Compound	System	Functional	Remark	Segregation energy ΔE_seg from a bulk Cu substitutional site (negative if bound) [eV]
Hf-doped Cu Σ5 (310)[001] symmetric tilt grain boundary (fcc)	substitutional at a Cu site 2.7 Å from the GB plane, one solute per 0.81 nm²	DFT (r2SCAN)	this method missed its lab check	-0.24